Calculated properties

La6Cu6O17 in P312, calculated at 300 K by DFT (r2SCAN) → cubic forces at classical thermal displacements percent of harmonic 16, four phonon percent of heat carrying phonons scattering 18, tunnelling percent of conductivity 27
MgMn2F6 in P42/mnm, calculated at 300 K by r2SCAN+U → cubic forces at classical thermal displacements percent of harmonic 22, four phonon percent of heat carrying phonons scattering 11, tunnelling percent of conductivity 10